Simulation summary

r²SCAN ΔSCF predicts that Au on Si's site next to Te on Si's site in diamond cubic Si (space group Fd-3m) (charge -1, atom: Au with 3 Si at 2.34 Å and 1 Te at 2.71 Å, part of the defect) (remark: such values missed their lab check, which had only other elements; the reference defect: the ground state's spin is unsure; one k-point can split like atoms by about 0.3 eV; the frozen core may make Au's shifts too large; less sure, as charge may have moved towards the hole) has an Au 4f core-level shift with respect to Au_Si in the -1 charge state of -0.80 eV and a core-hole screening contribution to the Au 4f binding-energy shift with respect to substitutional Au_Si with charge -1 of 0.12 eV.
HSE06 ΔSCF on r²SCAN geometries gives interstitial Au in zinc-blende GaAs (space group F-43m) (charge +1, atom: Au with 3 Ga at 2.54 to 2.56 Å and 3 As at 2.55 Å, part of the defect) (remark: such values missed their lab check, which had only other elements; one k-point can split like atoms by about 0.3 eV; the frozen core may make Au's shifts too large) an Au 4f core-level shift with respect to Au_Ga in the -2 charge state of 2.47 eV.